| Crystal | System | Method | Remark | Result |
|---|---|---|---|---|
| O interstitial close to the Si(110)/SiO2 interface | 0.3 Å on the Si side of interface 1, coordinated by 3 Si at charge +2 and by 2 Si at charge 0 | DFT-HSE06 | one site in one model | net spin moment (charge state 0) 0.00 μB; length of the O atom's shortest bond, to Si (charge state 0) 1.616 Å; intrinsic atomic orbital (IAO) charge of the O atom (charge state 0) -0.89 e |
| O vacancy with 2 of its neighboring O swapped for 2 N, near the a-Al2O3/a-InGaZnO4 interface | 0.2 Å into the a-InGaZnO4 from interface 1 | DFT-HSE06 | one site in one model | net spin moment (charge state -1) 1 μB; largest Hirshfeld spin of one atom, on Ga (charge state -1) 0.32 μB |